{"compound": "Y3AlSe6", "space_group": "Cmc21", "method": "r2SCAN+rVV10", "net magnetic moment [μB per atom]": 0.00}